hydrogen interstitial near the interface between orthorhombic HfO₂(100) and amorphous SiO₂, 6.4 Å into the amorphous SiO2 from interface 1, bonded to 1 O at charge +1, bonded to 1 Si at charge -1
functional: HSE06
remark: one site in one model; a metastable level; the H stays a proton, with its electrons on the stack's own atoms; this method missed its lab check
E(+1/0) − Ev, orthorhombic HfO₂: 4.72 eV
trap depth ε(+1/0) below the o-HfO₂ CBM: 1.31 eV
(+1/0) charge transition level above the VBM of amorphous SiO₂: 5.18 eV
thermodynamic transition level (+1/0), energy below the conduction band minimum of amorphous SiO₂: 2.29 eV